[DD-PBE0 on HSE06 geometries] B4 ZnO, O vacancy defect neighboring Cu replacing Zn (Vac_O–Cu_Zn), charge +2, spin 1/2, about Cs symmetry, nucleus: Cu with 3 O at 1.85 to 1.89 Å, part of the defect and with the most spin: atomic spin population (Voronoi partitioning) = 0.718 electrons
[r2SCAN on HSE06 geometries] wurtzite AlN in P63mc, N on Al's site, charge +1, spin 1/2, about Cs symmetry, nucleus: Al with 4 N at 1.86 to 2.11 Å, 3.12 Å from the atom with the most spin: atomic spin population (Voronoi partitioning) = 0.017 electrons
[HSE06] Si-I, Y at a substitutional site (Y_Si), charge 0, spin 1/2, about C1 symmetry, nucleus: Si with 4 Si at 2.32 to 2.37 Å, 2.32 Å from the atom with the most spin (remark: sensitive to the k-mesh): atomic spin population (Voronoi partitioning) = 0.023 electrons, spin-up minus spin-down s occupation in the atom's PAW sphere = 0.003 electrons, net p-electron spin within the atom's projector augmented-wave sphere = 0.004 electrons, d-orbital spin population in the atom's PAW sphere = 0.002 electrons
[r2SCAN on HSE06 geometries] 4H-SiC in No. 186, interstitial F atom neighboring an interstitial F atom (F_i–F_i), 4H polytype, charge -1, spin 1/2, about Cs symmetry, nucleus: Si with 4 C at 1.89 Å, 3.04 Å from the atom with the most spin (remark: this charge is never the stable one): atomic spin population (Voronoi partitioning) = 0.002 electrons
[PBEsol on HSE06 geometries] zincblende InP in No. 216, P vacancy defect (Vac_P), charge +2, spin 1/2, about C3v symmetry, nucleus: In with 3 P at 2.51 Å, 4.64 Å from the atom with the most spin (remark: this charge is never the stable one): atomic spin population (Voronoi partitioning) = 0.132 electrons
[r2SCAN on HSE06 geometries] α-quartz SiO2 in No. 154, interstitial Pt atom (Pt_i), charge +1, spin 1/2, about C2 symmetry, nucleus: Si with 4 O at 1.60 to 1.64 Å, 3.28 Å from the atom with the most spin, mean of 2 alike: atomic spin population (Voronoi partitioning) = 0.000 electrons
[PBEsol on HSE06 geometries] monoclinic HfO2 in No. 14, Mn replacing Hf (Mn_Hf), charge -1, spin 2, about C1 symmetry, nucleus: Mn with 6 O at 1.88 to 2.26 Å, part of the defect and with the most spin: atomic spin population (Voronoi partitioning) = 3.678 electrons
[HSE06] zincblende GaP in No. 216, P vacancy defect (Vac_P), charge +2, spin 1/2, about C3v symmetry, nucleus: P with 4 Ga at 2.35 to 2.37 Å, 5.77 Å from the atom with the most spin, mean of 6 alike (remark: this charge is never the stable one): atomic spin population (Voronoi partitioning) = 0.004 electrons, spin-up minus spin-down s occupation in the atom's PAW sphere = 0.001 electrons, net p-electron spin within the atom's projector augmented-wave sphere = 0.002 electrons
[PBEsol on HSE06 geometries] zincblende SiGe, Si vacancy defect neighboring P replacing Ge (Vac_Si–P_Ge), an ordered alloy, charge 0, spin 1/2, about Cs symmetry, nucleus: Ge with 3 Si at 2.40 Å, with the most spin: atomic spin population (Voronoi partitioning) = 0.306 electrons
[r2SCAN on HSE06 geometries] bixbyite In2O3 in No. 206, Fe replacing In (Fe_In), charge +1, spin 2, on the In site with 6 O at a mean 2.19 Å, about C2 symmetry, nucleus: In with 6 O at 2.12 to 2.29 Å, 3.33 Å from the atom with the most spin, mean of 2 alike: atomic spin population (Voronoi partitioning) = 0.005 electrons
[r2SCAN on HSE06 geometries] beta-Si3N4, interstitial Ta atom (Ta_i), charge 0, spin 1/2, about S6 symmetry, nucleus: Si with 4 N at 1.73 to 1.74 Å, 5.76 Å from the atom with the most spin, mean of 6 alike: atomic spin population (Voronoi partitioning) = 0.000 electrons
[DD-PBE0 on HSE06 geometries] Ge-I, vacancy (Vac_Ge), at the measured lattice, charge -2, spin 1, about C3v symmetry, nucleus: Ge with 4 Ge at 2.45 to 2.46 Å, 4.27 Å from the atom with the most spin, mean of 3 alike (remark: the ground state is unsure; probably depends on the cell's size; sensitive to the k-mesh): atomic spin population (Voronoi partitioning) = 0.023 electrons
[PBEsol on HSE06 geometries] bixbyite Y2O3, Y vacancy defect (Vac_Y), charge -2, spin 1/2, on the Y site with 6 O at a mean 2.28 Å, about C1 symmetry, nucleus: Y with 6 O at 2.23 to 2.32 Å, 2.3 Å from the atom with the most spin (remark: this charge is never the stable one): atomic spin population (Voronoi partitioning) = -0.007 electrons
[PBEsol on HSE06 geometries] ZB GaAs, Ga-on-As antisite defect (Ga_As), charge -1, spin 1/2, about C3v symmetry, nucleus: Ga with 4 As at 2.46 Å, 6.23 Å from the atom with the most spin, mean of 3 alike: atomic spin population (Voronoi partitioning) = 0.018 electrons
[DD-PBE0 on HSE06 geometries] monoclinic ZrO2, O vacancy defect (Vac_O), charge -1, spin 1/2, on the O site with 4 Zr at a mean 2.21 Å, about C1 symmetry, nucleus: Zr with 6 O at 2.03 to 2.32 Å, 3.31 Å from the atom with the most spin: atomic spin population (Voronoi partitioning) = 0.087 electrons
[r2SCAN on HSE06 geometries] sapphire (Al2O3), N replacing O neighboring N replacing O (N_O–N_O), charge +1, spin 1/2, about C1 symmetry, nucleus: N with 1 N at 1.42 Å and 3 Al at 1.86 to 2.01 Å, part of the defect, 1.42 Å from the atom with the most spin: atomic spin population (Voronoi partitioning) = 0.247 electrons
[r2SCAN on HSE06 geometries] zircon-type HfSiO4, O vacancy defect (Vac_O), charge +1, spin 1/2, about Cs symmetry, nucleus: O with 1 Si at 1.66 Å and 2 Hf at 2.14 to 2.26 Å, 3.88 Å from the atom with the most spin (remark: this charge is never the stable one): atomic spin population (Voronoi partitioning) = 0.030 electrons
[DD-PBE0 on HSE06 geometries] hexagonal GaN, interstitial Ni atom (Ni_i), charge +2, spin 1, about C3v symmetry, nucleus: Ni with 6 N at 2.08 to 2.33 Å and 6 Ga at 2.29 to 2.63 Å, part of the defect and with the most spin: atomic spin population (Voronoi partitioning) = 1.464 electrons
[DD-PBE0 on HSE06 geometries] sinoite (Si2N2O), N vacancy defect neighboring F replacing O (Vac_N–F_O), charge +1, spin 1/2, about C1 symmetry, nucleus: Si with 1 O at 1.62 Å and 3 N at 1.71 to 1.72 Å, 2.92 Å from the atom with the most spin (remark: this charge is never the stable one): atomic spin population (Voronoi partitioning) = 0.008 electrons
[r2SCAN on HSE06 geometries] rutile SnO2, N replacing O (N_O), charge +1, spin 1, about Cs symmetry, nucleus: Sn with 5 O at 2.00 to 2.07 Å and 1 N at 2.16 Å, 2.16 Å from the atom with the most spin (remark: this charge is never the stable one): atomic spin population (Voronoi partitioning) = -0.008 electrons